First-principles data

crystal, functional, band offset VBM(MgS) − VBM(Y2O3) [eV], band offset CBM(MgS) − CBM(Y2O3) [eV]
Fm-3m MgS(100) on Ia-3 Y2O3(110), r2SCAN+rVV10 with HSE06 band edges, 1.25, -0.592